First-principles data

At the r2SCAN+rVV10 shifted to the HSE06 gap level, monoclinic C11H18BNO5 in P21, No. 4 shows a threshold energy for direct absorption of 1 per micrometer of 5.09 eV, a calculated absorption onset energy minus bandgap of 0.09 eV, a threshold energy for direct absorption of 10 per micrometer of 5.27 eV, a coefficient of direct absorption for 589 nm light of 0.00 per μm and an ideal PCE at 0.5 μm absorber thickness (direct transitions only) of 0.0 %.

According to r2SCAN shifted to the HSE06 gap, rhombohedral Bi2MgZrO6 in R3, No. 146 has a threshold energy for direct absorption of 1 per micrometer of 4.34 eV, a calculated absorption onset energy minus bandgap of 0.07 eV, a threshold energy for direct absorption of 10 per micrometer of 4.44 eV, a coefficient of direct absorption for 589 nm light of 0.00 per μm and an ideal PCE at 0.5 μm absorber thickness (direct transitions only) of 0.0 %.

According to r2SCAN+rVV10 shifted to the HSE06 gap, monoclinic C13H9NO2 in P21, No. 4 has a threshold energy for direct absorption of 1 per micrometer of 3.60 eV, a calculated absorption onset energy minus bandgap of 0.00 eV, a threshold energy for direct absorption of 10 per micrometer of 3.60 eV, a coefficient of direct absorption for 589 nm light of 0.00 per μm and an ideal PCE at 0.5 μm absorber thickness (direct transitions only) of 0.9 %.

According to r2SCAN+rVV10 shifted to the HSE06 gap, rhombohedral NaLiSr2Br6 in R3, No. 146 has a threshold energy for direct absorption of 1 per micrometer of 5.80 eV, a calculated absorption onset energy minus bandgap of 0.07 eV, a threshold energy for direct absorption of 10 per micrometer of 6.56 eV, a coefficient of direct absorption for 589 nm light of 0.00 per μm and an ideal PCE at 0.5 μm absorber thickness (direct transitions only) of 0.0 %.

According to r2SCAN shifted to the HSE06 gap, trigonal Ba3CeSn2O9 in P-3m1, No. 164 has a threshold energy for direct absorption of 1 per micrometer of 4.25 eV, a calculated absorption onset energy minus bandgap of 0.25 eV, a threshold energy for direct absorption of 10 per micrometer of 4.34 eV, a coefficient of direct absorption for 589 nm light of 0.00 per μm and an ideal PCE at 0.5 μm absorber thickness (direct transitions only) of 0.0 %.

According to r2SCAN shifted to the HSE06 gap, orthorhombic potassium metazirconate in Pnma, No. 62 has a threshold energy for direct absorption of 1 per micrometer of 5.74 eV, a calculated absorption onset energy minus bandgap of 0.46 eV, a threshold energy for direct absorption of 10 per micrometer of 6.17 eV, a coefficient of direct absorption for 589 nm light of 0.00 per μm and an ideal PCE at 0.5 μm absorber thickness (direct transitions only) of 0.0 %.

At the r2SCAN shifted to the HSE06 gap level, tetragonal RbCO in I4/mmm, No. 139 shows a threshold energy for direct absorption of 1 per micrometer of 4.65 eV, a calculated absorption onset energy minus bandgap of 1.14 eV, a threshold energy for direct absorption of 10 per micrometer of 5.51 eV, a coefficient of direct absorption for 589 nm light of 0.00 per μm and an ideal PCE at 0.5 μm absorber thickness (direct transitions only) of 0.2 %.

According to r2SCAN+rVV10 shifted to the HSE06 gap, Cs2HgGeS4 in C2 has a threshold energy for direct absorption of 1 per micrometer of 3.26 eV, a calculated absorption onset energy minus bandgap of 0.12 eV, a threshold energy for direct absorption of 10 per micrometer of 3.67 eV, a coefficient of direct absorption for 589 nm light of 0.00 per μm and an ideal PCE at 0.5 μm absorber thickness (direct transitions only) of 2.4 %.

At the r2SCAN+rVV10 shifted to the HSE06 gap level, tetragonal KBaHI2 in P4/nmm, No. 129 shows a threshold energy for direct absorption of 1 per micrometer of 4.75 eV, a calculated absorption onset energy minus bandgap of 0.69 eV, a threshold energy for direct absorption of 10 per micrometer of 5.34 eV, a coefficient of direct absorption for 589 nm light of 0.00 per μm and an ideal PCE at 0.5 μm absorber thickness (direct transitions only) of 0.0 %.

According to r2SCAN shifted to the HSE06 gap, monoclinic CsSeO3F in P21/c, No. 14 has a threshold energy for direct absorption of 1 per micrometer of 6.45 eV, a calculated absorption onset energy minus bandgap of 0.64 eV, a threshold energy for direct absorption of 10 per micrometer of 7.10 eV, a coefficient of direct absorption for 589 nm light of 0.00 per μm and an ideal PCE at 0.5 μm absorber thickness (direct transitions only) of 0.0 %.

According to r2SCAN+U shifted to the HSE06 gap, monoclinic NaLi3CoTeO6 in C2, No. 5 has a threshold energy for direct absorption of 1 per micrometer of 4.63 eV, a calculated absorption onset energy minus bandgap of 0.77 eV, a threshold energy for direct absorption of 10 per micrometer of 5.43 eV, a coefficient of direct absorption for 589 nm light of 0.00 per μm and an ideal PCE at 0.5 μm absorber thickness (direct transitions only) of 0.0 %.

According to r2SCAN shifted to the HSE06 gap, rhombohedral ZnSn(BO3)2 in R-3, No. 148 has a threshold energy for direct absorption of 1 per micrometer of 5.57 eV, a calculated absorption onset energy minus bandgap of 0.43 eV, a threshold energy for direct absorption of 10 per micrometer of 6.77 eV, a coefficient of direct absorption for 589 nm light of 0.00 per μm and an ideal PCE at 0.5 μm absorber thickness (direct transitions only) of 0.0 %.